Simulation summary

formula & space group & case & theory & remark & result & measured \\
\hline
Bi8Ga15NiP8 (001) surface & C2, No. 5 & - & r2SCAN+rVV10 & - & E_vac − E_F 4.82 eV & - \\
Hf15CrO32 (101) surface & P1, No. 1 & - & r²SCAN & may be polar & E_surf 1.51 J/m² & - \\
Zr2Si (dizirconium silicide) & I4/mcm, No. 140 & - & GGA-PBEsol & - & ΔH_f -0.85 eV/atom & formation enthalpy -0.723 eV/atom (CuAl2 type, 298 K) \\
Fe4DyBaO7 & P1, No. 1 & interstitial lithium (Li(i)) & r2SCAN+U & 4f moments left out & binding energy E_b of one inserted Li atom 0.55 eV; voltage on addition of one Li atom 0.55 V; volume occupied by a single inserted Li atom 10.0 Å^3; net spin moment change of the simulation cell after inserting one lithium atom -1 μB & - \\